DFT results

## CuSbSn [F-43m]
r²SCAN results
formation energy from the elements: 0.11 eV/atom

## InFeVBr<sub>6</sub> [#149]
PBEsol results
remark: not the ground state
formation energy from the elements: -0.76 eV/atom

## LaNiAl<sub>3</sub> [#119]
rMS-RPBEl results
formation energy from the elements: -0.43 eV/atom

## In<sub>4</sub>AuSb<sub>5</sub> [#82]
r2SCAN+D3(BJ) results
formation energy from the elements: -0.08 eV/atom

## BaCaGe4O10 [P1]
TM results
remark: doubtful: it includes the strain energy of another functional's geometry
formation energy from the elements: -2.17 eV/atom

## ordered Al<sub>2</sub>Se<sub>1.5</sub>S<sub>1.5</sub> [#1]
SOGGA results
formation energy from the elements: -0.86 eV/atom

## TaIrGe [#187]
HSE06 results
formation energy from the elements: -0.65 eV/atom

## Al<sub>4</sub>N<sub>3</sub>P [#6]
vdW-DF-cx results
remark: doubtful: it includes the strain energy of another functional's geometry
formation energy from the elements: -1.08 eV/atom

## BaSnN<sub>2</sub> [#122]
mBEEF results
remark: doubtful: it includes the strain energy of another functional's geometry
formation energy from the elements: -0.40 eV/atom

## Co$_{3}$Ir$_{3}$MoTi [P$\bar{4}$m2]
SevenNet-0 (machine-learned potential) results
formation energy from the elements: -0.33 eV/atom

## Na2RhO2F [P-3m1]
PBEsol results
formation energy from the elements: -1.68 eV/atom

## In<sub>3</sub>Te [#166]
OFR2 results
remark: doubtful: it includes the strain energy of another functional's geometry
formation energy from the elements: -0.15 eV/atom